## monoclinic Ba8IrPtAu2(10-1) slab (P2/m), top layer 2 Ba, then 2 Ba and IrPtAu2
r2SCAN meta-GGA results
tensile surface stress averaged over directions: 0.2 N/m

## ZrFeSi (Pnma), (001) surface, ending in Zr over Si
r2SCAN meta-GGA results
tensile surface stress averaged over directions: 2.9 N/m